[r²SCAN on HSE06 geometries] anatase TiO2 (I41/amd), Al on Ti's site next to Y on Ti's site, charge -1, spin 1/2, about Cs symmetry, nucleus: Ti with 6 O at 1.83 to 2.16 Å, 2.16 Å from the atom with the most spin (remark: this charge is never the stable one; in a test radical the isotropic part was over 25% off the all-electron value): ⁴⁷Ti isotropic hyperfine coupling constant = 3.82 MHz, dipolar hyperfine constant T for ⁴⁷Ti (A∥ = a_iso + 2T) = -0.17 MHz